RS-DDH predicts that ZnY₂O₄ in Cmcm, No. 63 has a theoretical lowest direct band-gap energy E_dir of 5.068 eV.
optB86b-vdW gives Sc4SSe3Te2 in R3m (on the lattice of In4SSe3Te2) a theoretical lowest direct band-gap energy E_dir of 1.202 eV.